Formula	Symmetry	System	Functional	Remark	Highest phonon wavenumber at q = 0 (without LO–TO splitting) [cm⁻¹]
CoCN2	No. 194	-2% biaxial strain in the (0001) plane	DFT (r2SCAN)	without LO-TO splitting	1991